- LiTl2YCl6 (Fm-3m): r2SCAN+rVV10 calculated E$_g$ 4.6 eV
- tetragonal NaBO$_2$ (No. 122): DFT-r2SCAN calculated E$_g$ 7.1 eV
- BaBiSe2F (P4/nmm): DFT-HSE06 calculated E$_g$ 1.1 eV
- orthorhombic RbPtTl$_3$Pb (No. 25): DFT-HSE06 calculated E$_g$ 0.0 eV
- rhombohedral NaICl$_2$ (No. 166): DFT-PBE calculated E$_g$ 1.4 eV
- CuAu3S2 (C2/c): DD-r2SCANH with spin-orbit coupling calculated E$_g$ 2.2 eV
- rhombohedral KNa$_2$Cu$_3$P$_2$ (No. 166): HSEsol calculated E$_g$ 1.3 eV
- orthorhombic YAcS$_3$ (No. 63): DFT-HSE06 calculated E$_g$ 1.8 eV
- PaOF3 (Cm): DFT-HSE06 calculated E$_g$ 5.0 eV
- tetragonal Pd$_2$OF$_2$ (No. 141): DFT-HSE06 calculated E$_g$ 2.9 eV
- monoclinic MgF$_2$·5H$_2$O (No. 15): DD-r2SCANH calculated E$_g$ 10.9 eV
- monoclinic RbSb$_2$O$_5$F (No. 8): DFT-HSE06 calculated E$_g$ 4.6 eV